DFT results

r2SCAN+rVV10 run on ordered W0.75Mo0.25Se2 (space group P-6m2) finished: elastic shear modulus = 37 GPa, modulus of elasticity in tension = 90 GPa
r2SCAN run on C3Nb4Si (space group P63/mmc) finished: elastic shear modulus = 136 GPa, modulus of elasticity in tension = 345 GPa
r2SCAN+rVV10 run on ordered CdTe0.25Se0.75 (space group P-43m) finished: elastic shear modulus = 14 GPa, modulus of elasticity in tension = 39 GPa
r2SCAN run on Ga3IrO6 (space group P21/m) finished: elastic shear modulus = 72 GPa, modulus of elasticity in tension = 192 GPa